Crystal; Space group; System; Method; Reduction potential vs. Li [V]; Li capacity of the first reduction step [mAh/g]
SnTe2S6; #147; metal: Li; r²SCAN+rVV10; 2.42; 126